Calculated properties

## Y2ZrO3 [P-3m1, trigonal]
r²SCAN results
ΔH_f: -2.86 eV/atom

## Ag2NiAu9 [C2/m, monoclinic]
GGA-PBEsol results
ΔH_f: 0.00 eV/atom